Relaxed structures from a DFT study of Ru on Si's site at the 30° Shockley partial in Si (Fd-3m)

They can include metastable forms and reference structures, such as a clean host or a free molecule. Learned potentials proposed many of the starting structures, and made any amorphous part.

The defect in the dipole's cell (RuSi575, charge +2), relaxed in r2SCAN:
576
Lattice="20.5541 -18.8822 0.9265 19.5229 18.8822 -0.7957 0 0 15.3992" pbc="T T T"
Si 11.99 9.03 -0.321
Si 27.57 9.819 -0.264
Si 16.497 5.889 -0.154
Si 25.384 6.67 -0.174
Si 25.362 9.02 -0.186
Si 14.231 9.807 -0.207
Si 14.257 12.174 -0.188
Si 16.549 3.531 -0.085
Si 23.229 3.529 -0.069
Si 23.173 5.883 -0.126
Si 18.723 6.666 -0.125
Si 18.704 9.025 -0.143
Si 20.928 9.806 -0.139
Si 20.937 12.164 -0.111
Si 16.497 12.952 -0.122
Si 23.156 12.95 -0.139
Si 23.193 15.308 -0.07
Si 21.019 2.742 -0.045
Si 16.556 15.313 -0.046
Si 18.796 16.106 -0.025
Si 12.376 -0.409 0.14
Si 18.919 -0.396 0.084
Si 14.549 0.39 0.068
Si 21.127 0.387 0.066
Si 12.422 -2.777 0.264
Si 25.775 -2.738 0.258
Si 28.093 -6.656 0.402
Si 10.288 -6.034 0.433
Si 10.282 -3.725 0.433
Si 30.331 -3.438 0.447
Si 30.325 -5.831 0.503
Si 8.048 -6.729 0.552
Si 5.876 -2.77 0.664
Si 32.613 -2.74 0.802
Si 5.95 -0.389 0.84
Si 3.783 0.413 0.936
Si 39.534 -0.408 1.069
Si 37.337 0.399 1.124
Si 32.811 -0.397 1.215
Si 4.063 2.767 1.162
Si 6.33 3.533 1.239
Si 6.377 5.898 1.318
Si 33.098 3.599 1.43
Si 33.132 5.941 1.478
Si 8.626 6.65 1.517
Si 30.914 2.742 1.638
Si 28.708 6.703 1.613
Si 28.691 9.045 1.633
Si 10.874 9.842 1.577
Si 9.183 -0.621 1.711
Si 10.947 2.696 1.678
Si 13.133 5.881 1.678
Si 26.507 5.893 1.739
Si 15.354 9.03 1.732
Si 24.253 9.799 1.746
Si 13.171 3.518 1.76
Si 26.555 3.54 1.792
Si 19.841 5.882 1.808
Si 15.365 6.667 1.756
Si 22.059 6.663 1.799
Si 22.036 9.018 1.783
Si 17.586 9.808 1.778
Si 24.253 12.15 1.77
Si 17.604 12.17 1.806
Si 19.833 12.953 1.82
Si 28.986 -0.266 1.945
Si 24.495 0.39 1.947
Si 17.678 2.745 1.862
Si 24.355 2.744 1.855
Si 19.897 3.526 1.869
Si 19.886 15.312 1.896
Si 22.11 16.108 1.875
Si 15.595 -0.398 2.041
Si 22.283 -0.398 1.983
Si 11.243 0.371 2.036
Si 17.803 0.391 2.004
Si 17.961 -16.114 2.097
Si 20.186 -15.318 2.076
Si 20.184 -3.532 2.113
Si 15.726 -2.753 2.128
Si 22.404 -2.752 2.119
Si 20.243 -12.958 2.154
Si 15.821 -12.161 2.205
Si 22.473 -12.173 2.168
Si 15.823 -9.81 2.231
Si 22.494 -9.81 2.199
Si 18.04 -9.026 2.194
Si 24.728 -9.028 2.245
Si 18.019 -6.671 2.181
Si 24.725 -6.661 2.223
Si 13.571 -5.906 2.242
Si 20.238 -5.889 2.171
Si 13.526 -3.552 2.191
Si 26.939 -3.493 2.221
Si 11.389 -9.067 2.348
Si 26.96 -5.866 2.3
Si 9.169 -2.88 2.323
Si 29.175 -2.636 2.309
Si 29.201 -9.85 2.401
Si 11.375 -6.728 2.369
Ru 31.041 0.585 2.414
Si 31.447 -6.658 2.461
Si 6.942 -5.957 2.494
Si 6.96 -3.617 2.541
Si 33.697 -5.911 2.654
Si 33.744 -3.548 2.728
Si 7.253 0.37 2.691
Si 36.001 -2.77 2.808
Si 2.712 -0.405 2.852
Si 0.519 0.401 2.906
Si 36.219 -0.408 3.025
Si 34.035 0.427 3.114
Si 7.476 2.709 3.148
Si 34.193 2.786 3.309
Si 32.031 6.709 3.422
Si 9.746 3.436 3.534
Si 29.798 3.645 3.539
Si 9.751 5.827 3.475
Si 29.805 5.974 3.532
Si 11.99 9.031 3.53
Si 11.986 6.65 3.576
Si 14.229 9.812 3.645
Si 27.584 9.807 3.581
Si 14.315 2.738 3.727
Si 27.642 2.771 3.733
Si 16.492 5.884 3.697
Si 23.183 5.882 3.721
Si 18.719 6.664 3.725
Si 25.395 6.672 3.671
Si 18.704 9.024 3.705
Si 25.368 9.024 3.661
Si 20.928 9.807 3.709
Si 14.25 12.182 3.668
Si 20.943 12.166 3.735
Si 16.49 12.956 3.73
Si 23.165 12.952 3.708
Si 21.028 2.743 3.802
Si 16.542 3.525 3.766
Si 23.238 3.527 3.777
Si 16.544 15.318 3.81
Si 23.215 15.311 3.774
Si 18.782 16.108 3.83
Si 18.957 -0.395 3.92
Si 25.563 -0.398 3.909
Si 14.438 0.387 3.948
Si 21.164 0.388 3.9
Si 27.748 0.419 3.851
Si 21.274 -16.114 3.997
Si 16.879 -15.309 4.042
Si 23.515 -15.319 4.018
Si 19.06 -2.75 4.027
Si 12.224 -0.427 4.045
Si 16.92 -12.953 4.114
Si 23.577 -12.958 4.097
Si 19.138 -12.168 4.086
Si 19.15 -9.81 4.116
Si 21.374 -9.029 4.119
Si 21.358 -6.671 4.104
Si 16.905 -5.893 4.106
Si 23.585 -5.892 4.132
Si 16.85 -3.538 4.052
Si 23.536 -3.534 4.065
Si 12.414 -2.773 4.121
Si 25.761 -2.743 4.106
Si 25.819 -12.183 4.16
Si 12.507 -9.839 4.244
Si 25.847 -9.815 4.182
Si 14.713 -9.032 4.165
Si 14.693 -6.681 4.155
Si 28.086 -9.036 4.298
Si 28.096 -6.655 4.251
Si 10.245 -5.914 4.289
Si 10.223 -3.553 4.295
Si 30.345 -3.448 4.288
Si 8.046 -6.727 4.402
Si 30.332 -5.836 4.35
Si 5.918 -2.79 4.505
Si 32.627 -2.741 4.646
Si 6.13 -0.427 4.628
Si 3.92 0.395 4.738
Si 30.908 0.603 4.847
Si 39.472 -0.405 4.942
Si 32.967 -0.412 5.027
Si 37.269 0.399 5.003
Si 4.083 2.758 5
Si 6.345 3.523 5.072
Si 6.385 5.892 5.159
Si 33.123 3.609 5.257
Si 33.137 5.947 5.33
Si 30.918 2.862 5.42
Si 8.631 6.649 5.362
Si 10.874 9.843 5.428
Si 10.92 2.683 5.543
Si 13.124 5.87 5.531
Si 28.708 6.699 5.494
Si 28.692 9.042 5.495
Si 13.156 3.503 5.615
Si 26.502 5.901 5.596
Si 15.359 6.659 5.606
Si 22.062 6.662 5.644
Si 15.353 9.023 5.579
Si 22.036 9.017 5.631
Si 17.586 9.804 5.626
Si 24.252 9.797 5.594
Si 24.249 12.147 5.623
Si 17.683 2.746 5.707
Si 24.344 2.744 5.715
Si 19.901 3.526 5.715
Si 26.539 3.551 5.652
Si 19.844 5.882 5.655
Si 17.608 12.166 5.65
Si 19.837 12.952 5.666
Si 19.893 15.312 5.736
Si 22.12 16.109 5.714
Si 15.631 -0.399 5.846
Si 28.952 -0.363 5.76
Si 17.829 0.392 5.824
Si 24.463 0.391 5.829
Si 20.176 -15.319 5.932
Si 22.26 -0.4 5.852
Si 17.947 -16.116 5.955
Si 20.236 -12.959 6.006
Si 22.466 -12.173 6.021
Si 22.489 -9.812 6.049
Si 18.04 -9.026 6.045
Si 18.017 -6.671 6.034
Si 20.236 -5.89 6.023
Si 13.533 -3.555 6.039
Si 20.18 -3.534 5.965
Si 15.732 -2.754 5.969
Si 22.399 -2.754 5.971
Si 11.089 0.352 5.985
Si 15.825 -12.157 6.052
Si 15.824 -9.806 6.082
Si 24.723 -9.033 6.096
Si 24.717 -6.669 6.072
Si 13.576 -5.909 6.084
Si 26.951 -5.882 6.148
Si 26.919 -3.516 6.068
Si 29.152 -2.698 6.142
Si 29.201 -9.85 6.249
Si 11.389 -9.07 6.172
Si 11.378 -6.732 6.169
Si 31.444 -6.657 6.315
Si 6.936 -5.959 6.347
Si 9.143 -2.871 6.301
Si 6.943 -3.621 6.42
Si 33.689 -5.899 6.512
Si 33.73 -3.53 6.596
Si 2.771 -0.403 6.646
Si 7.089 0.399 6.642
Si 35.99 -2.766 6.669
Si 0.572 0.401 6.711
Si 36.146 -0.402 6.926
Si 9.14 -0.618 6.955
Si 33.937 0.421 7.047
Si 7.447 2.727 7.018
Si 34.153 2.782 7.171
Si 9.744 5.832 7.329
Si 32.029 6.717 7.276
Si 9.73 3.445 7.39
Si 29.841 3.56 7.407
Si 29.826 5.914 7.397
Si 11.982 6.65 7.427
Si 11.99 9.029 7.378
Si 27.571 9.817 7.426
Si 16.498 5.888 7.545
Si 25.385 6.673 7.524
Si 25.362 9.022 7.512
Si 14.23 9.808 7.491
Si 14.257 12.176 7.511
Si 14.328 2.738 7.573
Si 27.654 2.767 7.572
Si 16.55 3.53 7.613
Si 23.226 3.528 7.631
Si 23.174 5.883 7.572
Si 18.724 6.666 7.573
Si 18.705 9.025 7.555
Si 20.929 9.805 7.559
Si 20.938 12.165 7.586
Si 16.498 12.951 7.575
Si 23.157 12.95 7.559
Si 23.193 15.308 7.628
Si 25.62 -0.397 7.748
Si 27.823 0.42 7.674
Si 21.017 2.741 7.654
Si 16.559 15.311 7.652
Si 18.799 16.106 7.673
Si 21.287 -16.114 7.838
Si 12.376 -0.409 7.839
Si 18.92 -0.396 7.779
Si 14.55 0.39 7.767
Si 21.128 0.386 7.76
Si 16.856 -15.318 7.897
Si 23.526 -15.323 7.857
Si 23.582 -12.962 7.94
Si 19.131 -12.174 7.938
Si 16.842 -3.535 7.904
Si 23.534 -3.535 7.915
Si 19.053 -2.751 7.879
Si 16.909 -12.959 7.967
Si 25.824 -12.192 8.004
Si 19.148 -9.815 7.967
Si 25.846 -9.822 8.03
Si 14.708 -9.032 8.016
Si 21.372 -9.032 7.971
Si 14.683 -6.681 8.008
Si 21.358 -6.673 7.954
Si 16.896 -5.891 7.957
Si 23.584 -5.894 7.982
Si 12.422 -2.777 7.963
Si 25.761 -2.748 7.956
Si 12.494 -9.818 8.096
Si 28.085 -9.041 8.148
Si 28.089 -6.661 8.103
Si 10.288 -6.034 8.131
Si 10.282 -3.725 8.132
Si 30.326 -3.449 8.147
Si 8.049 -6.731 8.247
Si 30.324 -5.839 8.204
Si 5.876 -2.771 8.363
Si 32.596 -2.72 8.521
Si 5.95 -0.39 8.538
Si 3.782 0.413 8.632
Si 39.547 -0.408 8.758
Si 37.355 0.399 8.813
Si 4.063 2.766 8.86
Si 6.33 3.533 8.938
Si 32.81 -0.38 8.977
Si 6.377 5.897 9.018
Si 33.113 3.609 9.137
Si 33.134 5.948 9.183
Si 8.626 6.649 9.217
Si 28.698 6.724 9.315
Si 28.686 9.06 9.332
Si 10.875 9.839 9.277
Si 9.182 -0.622 9.411
Si 10.947 2.696 9.377
Si 30.905 2.874 9.364
Si 13.133 5.881 9.377
Si 26.503 5.899 9.442
Si 15.356 9.028 9.429
Si 24.253 9.802 9.445
Si 13.172 3.517 9.46
Si 26.545 3.546 9.498
Si 19.842 5.882 9.507
Si 15.365 6.665 9.454
Si 22.06 6.663 9.498
Si 22.037 9.018 9.482
Si 17.587 9.807 9.476
Si 17.606 12.168 9.504
Si 24.253 12.151 9.468
Si 19.834 12.952 9.519
Si 17.678 2.745 9.562
Si 24.347 2.745 9.558
Si 19.897 3.525 9.569
Si 19.888 15.311 9.594
Si 22.112 16.108 9.574
Si 15.598 -0.398 9.74
Si 22.268 -0.4 9.684
Si 28.825 -0.381 9.662
Si 11.243 0.371 9.736
Si 17.807 0.391 9.703
Si 24.471 0.39 9.652
Si 17.962 -16.116 9.796
Si 20.187 -15.319 9.774
Si 20.18 -3.534 9.813
Si 15.728 -2.753 9.827
Si 22.399 -2.754 9.82
Si 20.241 -12.961 9.853
Si 15.822 -12.157 9.906
Si 22.47 -12.178 9.868
Si 15.823 -9.807 9.931
Si 22.489 -9.817 9.898
Si 18.04 -9.026 9.894
Si 24.721 -9.039 9.944
Si 18.018 -6.671 9.88
Si 24.711 -6.677 9.923
Si 13.572 -5.904 9.942
Si 20.236 -5.89 9.871
Si 13.527 -3.55 9.89
Si 26.903 -3.528 9.922
Si 11.388 -9.064 10.048
Si 26.942 -5.891 10.001
Si 9.168 -2.881 10.022
Si 29.126 -2.707 10.004
Si 30.886 0.614 9.968
Si 29.2 -9.851 10.101
Si 11.375 -6.725 10.069
Si 31.449 -6.661 10.161
Si 6.943 -5.959 10.192
Si 6.96 -3.619 10.239
Si 33.698 -5.91 10.353
Si 33.745 -3.546 10.427
Si 7.251 0.369 10.391
Si 36.011 -2.777 10.507
Si 2.715 -0.405 10.55
Si 0.522 0.401 10.604
Si 36.286 -0.423 10.728
Si 34.122 0.383 10.817
Si 7.475 2.709 10.847
Si 34.199 2.762 11.01
Si 32.029 6.716 11.127
Si 9.746 3.435 11.234
Si 9.751 5.827 11.175
Si 29.788 6.024 11.247
Si 11.991 9.03 11.23
Si 29.793 3.716 11.251
Si 11.986 6.649 11.276
Si 14.23 9.807 11.342
Si 27.582 9.811 11.285
Si 14.315 2.738 11.426
Si 27.654 2.768 11.422
Si 16.492 5.884 11.396
Si 23.181 5.884 11.423
Si 18.719 6.664 11.424
Si 25.392 6.678 11.372
Si 18.704 9.024 11.405
Si 25.366 9.028 11.362
Si 20.929 9.807 11.409
Si 14.254 12.175 11.363
Si 20.944 12.166 11.435
Si 16.493 12.951 11.43
Si 23.166 12.952 11.408
Si 21.025 2.743 11.503
Si 16.542 3.525 11.466
Si 23.234 3.528 11.48
Si 16.55 15.311 11.509
Si 23.215 15.311 11.474
Si 18.787 16.105 11.53
Si 18.956 -0.394 11.623
Si 25.527 -0.399 11.62
Si 14.44 0.387 11.648
Si 21.162 0.389 11.607
Si 27.7 0.401 11.557
Si 21.275 -16.114 11.696
Si 16.881 -15.314 11.742
Si 23.516 -15.32 11.717
Si 19.061 -2.75 11.729
Si 12.225 -0.426 11.744
Si 16.919 -12.957 11.814
Si 23.577 -12.96 11.797
Si 19.138 -12.172 11.786
Si 19.148 -9.813 11.816
Si 21.372 -9.033 11.82
Si 21.354 -6.674 11.805
Si 16.905 -5.891 11.806
Si 23.58 -5.897 11.833
Si 16.85 -3.537 11.753
Si 23.529 -3.54 11.768
Si 12.415 -2.772 11.821
Si 25.749 -2.746 11.81
Si 25.819 -12.185 11.86
Si 12.509 -9.834 11.945
Si 25.845 -9.817 11.883
Si 14.715 -9.028 11.865
Si 14.694 -6.678 11.856
Si 28.085 -9.039 11.999
Si 28.093 -6.66 11.951
Si 10.245 -5.912 11.989
Si 30.331 -5.842 12.048
Si 10.223 -3.552 11.995
Si 30.344 -3.455 11.987
Si 8.045 -6.724 12.104
Si 5.918 -2.791 12.205
Si 32.629 -2.742 12.345
Si 6.128 -0.428 12.329
Si 3.917 0.394 12.441
Si 30.936 0.61 12.424
Si 39.491 -0.409 12.649
Si 32.987 -0.413 12.708
Si 37.297 0.398 12.71
Si 4.082 2.758 12.701
Si 6.345 3.523 12.772
Si 6.385 5.892 12.859
Si 33.134 3.61 12.955
Si 33.143 5.947 13.027
Si 30.934 2.861 13.078
Si 8.63 6.649 13.062
Si 10.874 9.843 13.128
Si 10.919 2.683 13.243
Si 13.124 5.87 13.231
Si 28.701 6.714 13.212
Si 28.69 9.053 13.206
Si 13.156 3.502 13.315
Si 26.542 3.552 13.342
Si 26.499 5.903 13.295
Si 15.359 6.659 13.305
Si 22.061 6.663 13.345
Si 15.353 9.023 13.279
Si 22.036 9.018 13.331
Si 17.586 9.804 13.326
Si 24.252 9.798 13.296
Si 24.248 12.148 13.324
Si 28.992 -0.355 13.408
Si 17.682 2.746 13.408
Si 24.346 2.745 13.414
Si 19.9 3.527 13.416
Si 19.843 5.883 13.356
Si 17.608 12.165 13.353
Si 19.838 12.951 13.367
Si 19.894 15.31 13.439
Si 22.12 16.109 13.415
Si 15.63 -0.399 13.547
Si 17.829 0.393 13.527
Si 24.457 0.392 13.545
Si 20.18 -15.318 13.632
Si 22.257 -0.399 13.562
Si 17.954 -16.117 13.654
Si 20.238 -12.959 13.706
Si 22.467 -12.172 13.721
Si 22.49 -9.811 13.749
Si 18.041 -9.025 13.746
Si 18.018 -6.67 13.735
Si 20.236 -5.89 13.724
Si 13.533 -3.554 13.739
Si 20.181 -3.533 13.667
Si 15.732 -2.753 13.669
Si 22.4 -2.753 13.675
Si 11.089 0.352 13.684
Si 15.828 -12.154 13.751
Si 15.825 -9.804 13.782
Si 24.724 -9.031 13.796
Si 24.72 -6.667 13.772
Si 13.576 -5.908 13.784
Si 26.954 -5.877 13.848
Si 26.925 -3.509 13.766
Si 29.16 -2.687 13.837
Si 29.201 -9.851 13.95
Si 11.388 -9.067 13.873
Si 11.378 -6.73 13.87
Si 31.444 -6.657 14.015
Si 9.143 -2.871 14.001
Si 6.936 -5.958 14.05
Si 6.942 -3.62 14.121
Si 33.693 -5.912 14.206
Si 33.738 -3.548 14.28
Si 7.088 0.398 14.343
Si 35.995 -2.77 14.365
Si 2.77 -0.403 14.352
Si 0.572 0.4 14.422
Si 36.161 -0.408 14.622
Si 9.139 -0.618 14.654
Si 33.952 0.416 14.707
Si 7.446 2.727 14.718
Si 34.158 2.778 14.869
Si 9.744 5.832 15.029
Si 32.032 6.715 14.971
Si 9.73 3.445 15.09
Si 29.864 3.525 15.092
Si 29.838 5.891 15.094
Si 11.982 6.65 15.127
Si 14.328 2.738 15.273
Si 27.664 2.77 15.255
Si 25.66 -0.389 15.444
Si 27.878 0.434 15.354
Si 21.288 -16.114 15.54
Si 16.858 -15.319 15.596
Si 23.527 -15.322 15.558
Si 23.583 -12.96 15.641
Si 19.133 -12.173 15.638
Si 16.842 -3.535 15.604
Si 23.546 -3.529 15.616
Si 19.052 -2.75 15.579
Si 16.911 -12.96 15.665
Si 25.825 -12.19 15.705
Si 19.15 -9.813 15.667
Si 25.848 -9.819 15.73
Si 14.709 -9.033 15.716
Si 21.374 -9.029 15.671
Si 14.683 -6.682 15.708
Si 21.362 -6.67 15.654
Si 16.896 -5.891 15.658
Si 23.59 -5.888 15.682
Si 12.494 -9.82 15.794
Si 28.086 -9.037 15.848
